formula & symmetry & method & result \\
\hline
V2S3Se & Pm & OFR2 & density of electronic states g(E) within roughly 0.2 eV on either side of the Fermi level 0.399 states/eV per atom; spin polarization near EF 61.82 %; largest atomic spin magnetic moment 1.097 μ_B \\
HfRuSn & F-43m & SCAN & E_f -0.4 eV/atom \\
Zr3Ag3Cu2 & P-62m & DFT (PBEsol) & frequency of the lowest Γ-point optical mode (negative values denote imaginary frequencies) 89.17 1/cm \\
PbGe4SeTe4 & I4/mmm & HLE17 & conduction-band effective mass 0.11 m₀ \\